At the rev-vdW-DF2 level, an adatom of N on free-standing monolayer h-BN (remark: the conduction band edge is a weakly bound state; such values missed their lab check) shows a (+/0) level's depth below the conduction band minimum of 4.82 eV and a (0/-) level's depth below the conduction band minimum of 2.76 eV.
According to transition-state theory on HSE06-D3(BJ)//r2SCAN+rVV10, tetrakis(dimethylamido)hafnium adsorbed on wurtzite-phase ZnO(0001) hydroxylated to a coverage of 5.6 bridge-bonded OH per nm² (slab cell with a surface area of 1.08 nm²) (remark: not checked against measurements; includes a rearrangement of the surface; the polar slab has an unscreened field) has an activation energy for molecular desorption from the Arrhenius equation at 250 °C of 3.38 eV, a log10 of the molecular desorption rate constant in s⁻¹ at 150 °C of -16.5, a log10 of the molecular desorption rate constant in s⁻¹ at 250 °C of -8.7, a log10 of the molecular desorption rate constant in s⁻¹ at 350 °C of -3.5 and a log10 of the molecular desorption rate constant in s⁻¹ at 450 °C of 0.2.
According to RPBE//rev-vdW-DF2, the reaction Co(CH3)Cl* → CoCl* + CH3* on Co(0001) (remark: this method puts whole depositions too far uphill) has a ΔE of reaction with adsorbates at infinite separation of -0.19 eV.
At the harmonic transition-state theory on optB88-vdW//rev-vdW-DF2 level, the reaction Si2H6* + F* → SiH3SiH2* + HF* on Si-terminated C49-TiSi2(021) (axes a < c < b) (remark: the same calculation in rev-vdW-DF2 missed its lab check on barriers; a lower path, on which other bonds change too, may exist) shows a base-10 logarithm of the per-site forward rate constant in s⁻¹ at 200 °C and unit coverages of -1.4, a base-10 logarithm of the per-site forward rate constant in s⁻¹ at 300 °C and unit coverages of 1.1, a base-10 logarithm of the per-site forward rate constant in s⁻¹ at 400 °C and unit coverages of 2.9 and a log₁₀(k_−1/s⁻¹), reverse step, per site with θ = 1 for each reacting adsorbate, T = 300 °C of 5.8.
At the HSE06 level, epsilon-AuSn2 (r2SCAN-optimized geometry with lattice parameters a < b < c) shows a ballistic-limit conductance per cross-sectional area, current crossing the (111) plane of 0.292 ×10¹⁵ S/m².
At the RPBE level, P at the Σ5 (210)[001] symmetric tilt grain boundary in fcc Ir (1.21 solute atoms per nm²) (remark: the same calculation in r2SCAN missed its lab check) shows an E_seg at the most stable site (reference: most stable site in bulk Ir, negative = bound) of -1.97 eV.
At the r2SCAN+rVV10 level, Hf(NEt2)4 adsorbed on bare Cu(111) (adsorbed without dissociation, 0.67/nm²) shows an E_def,surf of 0.01 eV, an adsorbate contribution to the deformation energy of 0.16 eV, an interaction energy between the distorted adsorbate and distorted surface of -1.79 eV and a nonlocal correlation contribution to the adsorption energy (dispersion) of -1.11 eV.
According to PBEsol, Al5W (space group P6322) (r2SCAN-relaxed structure) has a ballistic-limit conductance per cross-sectional area, current crossing the (0001) plane of 0.277 ×10¹⁵ S/m², a ballistic-limit conductance per cross-sectional area, current crossing the (10-10) plane of 0.320 ×10¹⁵ S/m², a ballistic-limit conductance per cross-sectional area, current crossing the (11-20) plane of 0.326 ×10¹⁵ S/m² and a ballistic-limit conductance per cross-sectional area, current crossing the (10-11) plane of 0.307 ×10¹⁵ S/m².
According to ωB97M-V//ωB97X-D3(BJ), the gas-phase dissociation WOCl4(NCMe)⁺ → WCl4(NCMe)⁺ + O (NCMe: acetonitrile) (remark: not checked against measurements) has a 0 K dissociation energy of 3.46 eV.
At the r2SCAN ΔSCF level, an O atom (neighbours Ga at 1.82 Å (which has 4 O), Ga at 1.84 Å (4 O), In at 2.23 Å (6 O); 2.35 Å from the defect) at interstitial H (charge -1; as H on metal; nearest metals Ga at 1.6 Å, Zn at 2.0 Å, Ga at 2.7 Å, Ga at 2.8 Å and Zn at 3.0 Å) in amorphous InGaZnO4 (cooled at 3 K/ps) (remark: not checked against measurements; a learned potential made the glass; usually not the lowest form at this charge; without the cell's charged background, about 0.2 eV higher per unit of positive charge) shows a ΔBE(O 1s) relative to the O mean in the defect-free film of -0.01 eV.
At the rev-vdW-DF2 level, the reaction Rh(C2H4)(Cp)* → Rh(C2H4)* + (Cp)* on Rh(111) (remark: this method missed its lab check; DFT didn't follow the whole path) shows an activation barrier relative to the adsorbed reactant of 0.09 eV.
At the transition-state theory on ωB97M-V//r2SCAN+rVV10 level, the reaction O-H* + Ru(dmbd)(CO)3 → O-Ru(CO)3(dmbd·H)* (Ru(dmbd)(CO)3 = tricarbonyl(2,3-dimethylbutadiene)ruthenium) at a full inhibitor layer of butylphosphonic acid (bound by BuPO3H2 + OH* → PC4H10O3* + H2O; 3.4 per nm²), less one molecule per cell, on amorphous SiO2 with 4.1 OH per nm² (1.45 nm² cell, gas at 10 Pa) (remark: not checked against measurements; an unconfirmed saddle; one patch of a glass that a learned potential made; the slab has a lower form; with estimated vibrations) shows a lg(k/s⁻¹) for the reaction starting from the adsorbed state, 250 °C of -4.2.
At the ωB97M-V//ωB97X-D3(BJ) level, gas-phase bond cleavage in BH(NH2)⁻ yielding B(NH2) + H⁻ (remark: not checked against measurements; more diffuse functions might bind the anion more; the ion is at best metastable) shows a 0 K dissociation energy of 1.98 eV.
According to r2SCAN+rVV10, β-Si3N4(0001) with 6.0 NH2 and 6.0 NH per nm², after replacing 0.7 NH2 per nm² by Cl (A = 1.50 nm² per surface cell) has a mean Bader charge before modification of surface Si bonded to 1 Cl of the added atoms of 3.22 e, a mean net atomic charge (Bader) after modification, surface Si with 1 added Cl neighbors of 3.17 e, a mean d(Si–N) of intact back bonds, pre-modification, surface Si receiving 1 added Cl of 1.723 Å and a mean d(Si–N) of intact back bonds, post-modification, surface Si with 1 added Cl of 1.708 Å.
According to r2SCAN + a Boltzmann size-effect model, rhodium monosilicide (RhSi) (space group Pnma) ((011) surface orientation, in-plane transport direction orthogonal to [100], no grain boundaries, purely diffuse surface scattering) (remark: not checked against measurements; its bulk resistivity comes from a calculation that missed its lab check) has an electrical resistivity as a 5 nm thin film at 295 K of 96.9 micro-ohm cm, an electrical resistivity as a 10 nm thin film at 295 K of 78.4 micro-ohm cm and an electrical resistivity as a 20 nm thin film at 295 K of 68.8 micro-ohm cm.
According to DD-PBE0 on HSE06 geometries, P replacing Si in hafnium(IV) silicate (HfSiO4) (space group I41/amd) (charge 0, spin 1/2, about C2 symmetry, nucleus: Hf with 8 O at 2.11 to 2.30 Å, 3.01 Å from the atom with the most spin, mean of 2 alike) (remark: this charge is never the stable one) has a net spin within the atom's Voronoi cell of 0.006 electrons.
At the transition-state theory on PBEsol with r2SCAN+rVV10's prefactor level, an adsorbed Cu monomer on a pseudomorphic Ta double layer on W(110) (remark: not checked against measurements; the added element's arrangement is assumed) shows a Γ_hop per path in the easiest direction at 25 °C of 5e+06 s⁻¹, a Γ_hop per path in the easiest direction at 100 °C of 6.1e+07 s⁻¹, a Γ_hop per path in the easiest direction at 250 °C of 1.1e+09 s⁻¹ and a Γ_hop per path in the easiest direction at 400 °C of 5.1e+09 s⁻¹.
According to HSE06, the (101) twin boundary in monoclinic HfO2 (remark: not checked against measurements) has a grain boundary energy of 0.604 J m-2.
According to CCSD(T)//ωB97X-D3(BJ), ZrOI → ZrO + I (gas phase) (remark: not checked against measurements; some of this molecule's thresholds have a large triples correction; a ground state's spin is unsure) has a bond dissociation energy (BDE) at 0 K of 3.27 eV.
At the rev-vdW-DF2 level, SiHF2 adsorbed on Ru(0001) shows a net atoms-in-molecules (AIM) charge of the adsorbate of 0.04 e, a work function change upon adsorption at one adsorbate per 1.02 nm² of 0.39 eV and an ω_max of the adsorbate (harmonic) of 1771 cm^-1.
According to transition-state theory on rev-vdW-DF2//r2SCAN+rVV10, the reaction Mo(C6H6)2 → C12H11Mo* + H* (by C-H scission) at a full inhibitor layer of acetylacetone (enol) (bound by Hacac → C5H7O2* + ½ H2; 3.3 per nm²) on bare Mo(110) (1.54 nm² cell, gas at 10 Pa) (remark: not checked against measurements; a spectator ligand has slipped on or left its metal; with estimated vibrations) has a lg(k/s⁻¹) for the reaction starting from the adsorbed state, 250 °C of -17.2.
According to RPBE//r2SCAN+rVV10, Mo(C6H6)2 adsorbed on bare Pt(111) (1.07 nm² cell) (remark: not checked against measurements; crowded by its periodic images; its electronic state is in doubt; the adsorbed molecule has a nearly broken bond) has a molecular adsorption energy, E(surface + molecule) − E(surface) − E(molecule) of 0.15 eV.
At the r2SCAN level, a Si dangling bond (backed by two N and one O) with added Cl near the interface of Si4O5N2 on Si(001) (4.1 Å into the amorphous Si4O5N2 from interface 1) (remark: one site in one model; the site was built around H, so may be tight; a lower structure may be missing; not checked against measurements) shows a binding energy E_b referenced to an isolated Cl atom, positive for a bound state, with the defect charge unchanged at 0 of 2.48 eV, a Cl binding energy with respect to the isolated atom, Fermi energy at the valence-band edge of Si (positive if binding is favourable) of 2.48 eV, a binding energy relative to an isolated Cl atom with the Fermi level at Si midgap (positive = bound) of 2.48 eV and a binding energy relative to an isolated Cl atom with the Fermi level at the Si conduction band minimum (positive = bound) of 2.48 eV.
At the PBE0-D3(BJ)//ωB97X-D3(BJ) level, the GeCl2⁻ + Cl dissociation channel of electron attachment to an isolated GeCl3 molecule (remark: not checked against measurements) shows a thermodynamic energy threshold E_thr at 0 K of 0.55 eV.
At the PBE0-D3(BJ)/SMD//B3LYP-D4 with no outer waters level, [B(OH)3](aq) + H2O2(aq) = [B(HO2)(OH)2](aq) + H2O (ligand, in any protonation state: peroxide) (remark: not checked against measurements, and ωB97M-V/SMD's mean absolute error on binding constants is 8.1 log units) shows a logarithmic equilibrium constant log K at 25 °C of -2.5.
According to PBE0-D3(BJ)//ωB97X-D3(BJ), the gas-phase ion-pair formation e⁻ + AlCl2(dmae) → AlCl2⁻ + dmae⁺ (rearranged) + e⁻ (dmae: 2-dimethylaminoethoxo) (remark: not checked against measurements) has a thermodynamic energy threshold E_thr at 0 K of 8.62 eV.
At the G0W0@r2SCAN + r2SCAN+rVV10 relaxation energies level, F replacing Se in 2H-molybdenum(IV) selenide (remark: a charge may not be stable; a doubtful quasiparticle; not converged with the cell's size; not checked against measurements) shows a (0/-) level relative to the valence band maximum of 1.28 eV.
According to dielectric-dependent range-separated hybrid r2SCAN, an adatom of Au on free-standing monolayer GaTe has an equilibrium charge state at midgap of 0.00 e, a largest stable q (signed) of 1 e and a lower end of the range of stable charges of -1 e.
According to r2SCAN+rVV10 + SOC, 2V_S (adjacent, same sublayer) in free-standing monolayer 1T-PtS2 (remark: an unsure charge correction; such values missed their lab check) has a (2+/+) level relative to the valence band maximum of -0.62 eV, a (2+/+) level's depth below the conduction band minimum of 2.64 eV and a defect level ε(+2/+1) with respect to the vacuum level of -7.22 eV.
According to r2SCAN, an O atom (bonded to 1 Ga and 3 Zn; 2.73 Å from the defect) at interstitial H (charge -1; as H on metal; nearest metals Zn at 1.7 Å, In at 1.8 Å, Zn at 2.6 Å, Ga at 3.2 Å and Zn at 3.2 Å) in amorphous In-Ga-Zn oxide (In:Ga:Zn = 1:1:4) (remark: such values missed their lab check; a learned potential made the glass; usually not the lowest form at this charge) has a ¹⁷O C_Q of -2.77 MHz and an EFG asymmetry parameter η of 0.88.
According to r2SCAN, Na migration by the vacancy mechanism in WC (space group P-6m2) (on W's site, paired with a vacancy of W) (remark: not checked against measurements; may not be converged with the cell's size) has an impurity–vacancy binding energy (positive if attractive) of 1.02 eV.
At the PBEsol ΔSCF on r2SCAN+rVV10 geometries level, an N atom (in C9H17HfN2; bonded to 2 C and Hf) of the adsorbed product of the step HfCp(NMe2)3 → Hf(C5H5)(NMe2)2* + NMe2* on clean (100) surface of silicon with p(2×2) ordering of buckled dimers (coverage = 0.85/nm2) (remark: its lab check passed, but had no case like this; the product may have lower forms) shows a N 1s binding energy (referenced to the vacuum level of the adsorbate-free surface, calibrated to one measured line) of 403.59 eV.